Zr at the Σ11 symmetric tilt grain boundary of bcc Mo with boundary plane (113) and tilt axis [1-10], one solute atom per 0.99 nm²
functional: r2SCAN
remark: this method missed its lab check
segregation energy from a substitutional site in bulk Mo (negative if bound) (most stable site): -1.62 eV